[r2SCAN+rVV10] isolated slab with 12 metal-atom layers built from bulk P42/nmc HfO2 in the (112) orientation, indices defined for lattice constants 3.6, 3.6, 5.2 Å, nothing adsorbed, not allowed to lower its symmetry (remark: not checked against measurements; keeps its phase only while its symmetry is held): average net cation charge from Bader analysis in cation layer 1 from the surface, mean of both surfaces = 2.59 e, average net cation charge from Bader analysis in cation layer 2 from the surface, mean of both surfaces = 2.66 e, average net cation charge from Bader analysis in cation layer 3 from the surface, mean of both surfaces = 2.67 e, average net cation charge from Bader analysis in cation layer 4 from the surface, mean of both surfaces = 2.68 e, average net cation charge from Bader analysis in cation layer 5 from the surface, mean of both surfaces = 2.68 e, average net cation charge from Bader analysis in cation layer 6 from the surface, mean of both surfaces = 2.67 e
[r2SCAN+rVV10] freestanding (011)-oriented antipolar Pbca ZrO2 thin film with a thickness of 5 cation layers, bare slab, Miller indices for a 10.1 × 5.3 × 5.1 Å cell (remark: not checked against measurements): average net cation charge from Bader analysis in cation layer 1 from the surface, mean of both surfaces = 2.59 e, average net cation charge from Bader analysis in cation layer 2 from the surface, mean of both surfaces = 2.65 e, average net cation charge from Bader analysis in cation layer 3 from the surface, mean of both surfaces = 2.68 e
[r2SCAN+rVV10] slab model of the monoclinic Hf0.5Zr0.5O2 (110) surface (P21/c, free-standing, 8 cation layers), alternating Hf and Zr planes, +1.5% biaxial strain, clean surfaces (remark: not checked against measurements): ⟨q_Bader⟩ of cations in cation layer 1 (numbered from the higher-E_vac side) = 2.59 e, ⟨q_Bader⟩ of cations in cation layer 2 (numbered from the higher-E_vac side) = 2.65 e, ⟨q_Bader⟩ of cations in cation layer 3 (numbered from the higher-E_vac side) = 2.66 e, ⟨q_Bader⟩ of cations in cation layer 4 (numbered from the higher-E_vac side) = 2.66 e, ⟨q_Bader⟩ of cations in cation layer 5 (numbered from the higher-E_vac side) = 2.66 e, ⟨q_Bader⟩ of cations in cation layer 6 (numbered from the higher-E_vac side) = 2.66 e